Simulation summary

The initial uptake of tricarbonyl(trimethylenemethane)ruthenium after the inhibitor (dimethylamino)trimethylsilane (100 Pa; a layer with a one-molecule gap in each cell wherever it stays) on bare Ru(0001) versus 4H-SiC(0001), with one OH on each top Si atom (precursor gas at 10 Pa) was studied in transition-state theory on optB88-vdW//r2SCAN+rVV10 (no better than guessing on published processes) (remark: r2SCAN+rVV10 missed its lab check on sticking probabilities; first steps on ideal surfaces, not a film's selectivity; this approach missed its lab check on selectivity; uptake on Ru(0001) may be too high; uptake on hydroxylated SiC may be too high), where its log10 of the uptake rate on Ru(0001) over that on hydroxylated SiC at 150 °C equals 18.7, its log10 of the uptake rate on Ru(0001) over that on hydroxylated SiC at 250 °C equals 15.8 and its log10 of the uptake rate on Ru(0001) over that on hydroxylated SiC at 350 °C equals 13.9.